First-principles data

N-niobium pentoxide (space group C2/m), (100) plane strained biaxially by +3%
functional: r²SCAN+rVV10
theoretical band gap: 1.80 eV
observed: unstrained Nb2O5 (U3O8 type): band gap = 3.3 eV

hcp Al (space group P63/mmc)
functional: r2SCAN meta-GGA
density of states within about 0.2 eV of the Fermi level: 0.389 states/eV per atom
mean Fermi velocity: 15.03 10⁵ m/s

rhombohedral Ti7In4 (space group R-3m), +0.5% [0001] uniaxial strain
functional: MACE-MPA-0 (machine-learned potential)
energy relative to the unstrained cell: 0.234 meV/atom
uniaxial stress, positive in tension: 0.774 GPa

trigonal Au2GeSe3 (space group P31m)
functional: r2SCAN meta-GGA
remark: doubtful: it includes the strain energy of another functional's geometry
energy relative to the Cc structure: 151.4 meV/atom

monoclinic Hf3Ta2Co2 (space group C2/m), at 8 GPa
functional: GGA-PBEsol
volume: 16.2 Å³/atom

rhombohedral MgRu4Ga3 (space group R-3m)
functional: PET-OMat-S (machine-learned potential)
volume: 14.2 Å³/atom

monoclinic TaTi2Se6 (space group C2/m)
functional: rVV10
volume: 23.2 Å³/atom

monoclinic Ta2Nb4As3Bi3 (space group Cm), (100) plane strained biaxially by -3%
functional: r2SCAN meta-GGA
volume: 19.7 Å³/atom